Computed values

Task: estimate the TASK result for NaCdPS<sub>4</sub> in I-4, #82 (remark: doubtful).
Answer: m<sub>e</sub>* 5.13 m₀

Task: estimate the TM result for Ti<sub>3</sub>GeO in Pm-3m, #221 (remark: doubtful).
Answer: volume 14 Å3/atom

Q: What does r2SCAN give for YTaN<sub>2</sub>O in Ima2, #46?
A: The m<sub>h</sub>* (harmonic average over directions) is 1.534 m₀.

Task: estimate the MACE-MPA-0 (machine-learned potential) result for HgPb<sub>4</sub>S<sub>5</sub> in R-3m, #166.
Answer: heat of formation -0.4 eV atom⁻¹

Q: What does r2SCAN give for CoNi<sub>3</sub>GeSi<sub>3</sub> in R3, #146 ((0001) plane strained biaxially by -3%)?
A: The volume is 11 Å3/atom.

Task: estimate the r2SCAN result for RuPtCuAl in F-43m, #216 (remark: doubtful).
Answer: magnetic moment per atom 0.3 μ_B/atom

Q: What does MACE-MPA-0 (machine-learned potential) give for BiScOS2 in P4/nmm?
A: The isotropic shear modulus μ (Hill approximation) is 26.27 GPa, the VRH Young's modulus is 70.17 GPa, the elastic stiffness constant C<sub>11</sub> is 126.3 GPa, the elastic stiffness constant C<sub>12</sub> is 56.97 GPa, the elastic stiffness constant C<sub>13</sub> is 41.33 GPa and the elastic stiffness constant C<sub>33</sub> is 111.5 GPa.

Q: What does r2SCAN give for CuCN in P6mm, #183 (with the lattice vectors of AuCN)?
A: The m<sub>h</sub>* (harmonic average over directions) is 2.756 m₀.